[HISS] O vacancy holding one H in amorphous Ga-Zn oxide (Ga:Zn = 1:1), averaged over sites (remark: a learned potential made the glass; not checked against measurements): lowest activation energy for one-step transfer of H from metal to oxygen forming OH, charge +1 = 1.73 eV, min. hopping barrier (single hop), H moving among metals, charge state +1 = 2.05 eV
[DD-PBE0] O vacancy that has trapped two H in amorphous In–Zn oxide of composition In:Zn = 2:1, averaged over sites (remark: a learned potential made the glass; not checked against measurements; in r2SCAN it would probably ionise first at some sites): min. hopping barrier (single hop), H moving among metals, charge state 0 = 0.92 eV